cubic LaCu₃Ti₄O₁₂ (Im3̄, #204) by r2SCAN+U -> shear modulus 109 GPa, Young's modulus 280 GPa
triclinic HfTi₁₄Sn₄TcO₄₀ (P1̄, #2) by r2SCAN -> energy above competing phases 36 meV/atom, cohesive energy 6.35 eV/atom
cubic Ru₂GaGe (Fm3̄m, #225) by r2SCAN -> mean surface energy of the equilibrium shape 1.69 J/m², flatness of the equilibrium shape 1, elongation of the equilibrium shape 1, sphericity of the equilibrium shape 0.92, formation energy of a 5 nm particle -0.117 eV per atom
LiSbSeS (Pnma) by the RPA on parting layers (on PBEsol's orbitals, with r2SCAN+rVV10's spacing and relaxation) -> exfoliation energy by the RPA 44.6 meV/Å²
monoclinic Pd₂SbAs₂P (P2₁, #4), (001) facet by r2SCAN -> adsorption energy of whole H2S in r2SCAN -0.20 eV
Pd3GeSb2 (Pnma) by r2SCAN -> density 9.08 g/cm³, energy above competing phases 54 meV/atom, cohesive energy 3.91 eV/atom, states at Fermi level 0.39 per eV per atom
monoclinic Be₁₅Al₄O₂₁ (Cm, #8) by r2SCAN -> formation energy -3.0 eV/atom
rhombohedral Y₃InO₆ (R3̄, #148), Ru interstitial by r2SCAN, against HSE06's band edges -> defect's donor level, below the conduction-band bottom 1.35 eV, defect's deepest level, from the nearer band edge 1.53 eV, defect's acceptor level, above the valence-band top 3.85 eV
rhombohedral La₂MgSiO₆ (R3̄, #148) by DD-RSH-CAM with spin-orbit coupling -> theoretical band gap 6.5 eV
tetragonal Al₈Sb₃As₅ (P4̄2m, #111), neutral Al vacancy, in the aluminum-rich limit by r2SCAN+rVV10 -> formation energy 3.2 eV
CaPb2MgTe2O12 (P-3) by r2SCAN+rVV10 -> volume 13 Å³/atom
tetragonal SiC (silicon carbide) (P4₂/mnm, #136) by r2SCAN -> bulk modulus 213 GPa; vs experiment: SiC (β (cubic), F-43m): bulk modulus = 224 GPa
NiTi11O24 (C222) by r2SCAN+U -> bulk modulus 192 GPa
BaCoGeO (P4/nmm), compare: mixture by RPBE -> band gap in RPBE 0.00 eV
monoclinic ZrTi₃O₈ (P2/c, #13) by HSE06 -> theoretical band gap 4.6 eV
Er8Os5Cu3 (Pmm2) by r2SCAN (remark: 4f moments left out) -> net magnetic moment 0.0 μB/atom
tetragonal Mg₂PCl (I4̄2d, #122), (110) facet by r2SCAN -> surface energy 0.6 J/m2
trigonal CaLa₃Ni₄ (P3m1, #156), H interstitial by r2SCAN -> binding energy of one added H atom 0.91 eV, volume that one added H atom takes up -0.4 Å³, change of the cell's net moment with one H atom added -0.21 μB
monoclinic TaMo₂O₈ (Cm, #8), (010) facet by r2SCAN+U+rVV10 -> surface energy 1.0 J/m2
monoclinic Dy₂ScAlO₆ (P2₁/c, #14) by r2SCAN (remark: 4f moments left out) -> net magnetic moment 0.0 μB/atom
orthorhombic OsBeSi (Pnma, #62), (210) facet by r2SCAN -> surface energy 1.3 J/m2
Ti3Fe5Ge2 (R-3m) by r2SCAN -> bulk modulus 226 GPa
GaPaSe4 (I41/a) by r2SCAN -> density 6.93 g/cm³, cohesive energy 4.32 eV/atom
Rb32HfTi7O32 (P1) by r2SCANh -> density 4.04 g/cm³, energy above competing phases 1 meV/atom